{"formula": "TiMoNi6 intermetallic", "sg": "Pmm2", "xc": "DFT-r2SCAN", "volume [Å^3/atom]": 11.5}
{"formula": "La2MgGe3", "sg": "Pnma", "xc": "DFT-r2SCAN", "volume [Å^3/atom]": 25.3}
{"formula": "CaZnGa intermetallic", "sg": "P63/mmc", "xc": "DFT-r2SCAN", "volume [Å^3/atom]": 21.1}
{"formula": "K2CdVCl6", "sg": "Fm-3m", "xc": "r²SCAN+U+rVV10", "volume [Å^3/atom]": 25.7}
{"formula": "cesium gold tantalum selenide (Cs2AuTaSe4)", "sg": "Fddd", "xc": "r²SCAN+rVV10", "volume [Å^3/atom]": 33.7}
{"formula": "LiIrTeO6", "sg": "P-31c", "xc": "DFT-r2SCAN", "volume [Å^3/atom]": 11.7}
{"formula": "rubidium lutetium fluoride (Rb2LuF4)", "sg": "I4/mmm", "xc": "r²SCAN+rVV10", "volume [Å^3/atom]": 27.1}
{"formula": "Ca2AsCl", "sg": "C2/c", "xc": "r²SCAN+rVV10", "volume [Å^3/atom]": 25.9}